| Crystal | Space group | System | Method | Remark | Mean electron effective mass [electron masses] |
|---|---|---|---|---|---|
| WMoS3Te | - | sheet, +0.8% biaxial strain in its plane | GGA-PBEsol | - | 0.47 |
| Mo₃S₆Se₂W | Imm2 | +1.8% [001]/[100] shear strain | rev-vdW-DF2 | doubtful | 0.67 |
| AgScSe₂ | P3̄m1 | - | r2SCAN meta-GGA | - | 0.57 |
| LaGeO2Br | I4mm | - | GGA-PBEsol | - | 0.57 |